r²SCAN+D3 gives amorphous germanium-silicon-tellurium-selenium (5 at.% Ge, 14 at.% Si, 59.1 at.% Te and 21.9 at.% Se) (remark: a learned potential made the glass) a ΔEf of -0.044 eV per atom. r²SCAN+rVV10 predicts that amorphous germanium-tellurium-selenium (27 at.% Ge, 23 at.% Te and 50 at.% Se) (remark: a learned potential made the glass) has a constant-volume specific heat (harmonic approximation, 500 K) of 0.277 J/(g K) and a constant-volume specific heat (harmonic approximation, 600 K) of 0.278 J/(g K).